DFT results

Task: estimate the HSE03 result for Hf5Zn in No. 123.
Answer: computed band gap 0.0 eV

Task: estimate the r2SCAN+D3(BJ) result for NaLaTiO4 in P4/nmm.
Answer: computed band gap 3.1 eV

Q: What does HSE give for the (11-20) facet of CdSe2Te2Zn3 in No. 156 (8.4 Å film)?
A: The computed band gap is 2.5 eV.

Task: estimate the HSE result for a (11-20) film of SrAl (about 9 Å thick, with Sn for the outermost Al).
Answer: computed band gap 0.0 eV

Q: What does HSE give for rhombohedral DyFO (remark: doubtful: the run may have ended in a false, metastable or unconverged electronic or spin state)?
A: The computed band gap is 0.0 eV.

Q: What does r2SCAN+SOC give for the (11-20) facet of Mo4Nb2W3 in No. 164 (4.5 Å film)?
A: The computed band gap is 0.0 eV.

Task: estimate the HSE06@PBE result for Al3AsP2 in No. 9.
Answer: computed band gap 2.2 eV

Task: estimate the SCAN result for AlCu3Ga2Te6 in No. 157.
Answer: computed band gap 0.0 eV

Task: estimate the HSE result for the (0 0 1) facet of Ni2Pt2W in No. 12 (8.6 Å film).
Answer: computed band gap 0.0 eV

Q: What does HISS+SOC give for Ge2SbSe2Te in No. 6?
A: The computed band gap is 0.0 eV.

Task: estimate the vdW-DF-C09 result for the (001) surface of CaBi2O4 in C2/m (12.2 Å film).
Answer: computed band gap 1.8 eV

Q: What does HSE12s give for the (1 1 1) facet of antifluorite CMg2 (9.4 Å film)?
A: The computed band gap is 1.2 eV.

Task: estimate the HSE result for the (110) surface of Ca2Hf3O8 in C2/m (5.5 Å film).
Answer: computed band gap 4.9 eV

Q: What does HSEsol give for the (001) surface of Hf2Sb in I4/mmm (9.4 Å film)?
A: The computed band gap is 0.0 eV.

Task: estimate the HSE result for the (0 0 1) facet of Ca3RhSr in No. 2 (14.1 Å film).
Answer: computed band gap 0.0 eV

Q: What does r²SCAN give for Fe4Hf5Zn in No. 123?
A: The computed band gap is 0.0 eV.

Q: What does PBEsol+DMFT give for MnPd4 in No. 87 (remark: not the ground state)?
A: The computed band gap is 0.0 eV.

Task: estimate the HSE result for the (10-10) facet of AuRhSn2 in No. 164 (10.8 Å film).
Answer: computed band gap 0.0 eV

Task: estimate the GGA-PBEsol result for the (1 1 0) facet of CoHfInTi in No. 99 (8.4 Å film).
Answer: computed band gap 0.0 eV

Task: estimate the HSE12 result for the (100) surface of InGaAl2P4 in I-42m (5.6 Å film).
Answer: computed band gap 2.0 eV

Q: What does GLLB-SC give for As3Ca3Mg6PSb2 in No. 157?
A: The computed band gap is 2.4 eV.

Q: What does HISS give for a sheet of Cu2CrSe4 in I-42m (1 layer)?
A: The computed band gap is 1.3 eV.

Task: estimate the HISS result for RhSbS3 in P21/m.
Answer: computed band gap 1.0 eV

Task: estimate the HSE result for AgIn2SbTe2 in No. 36.
Answer: computed band gap 0.4 eV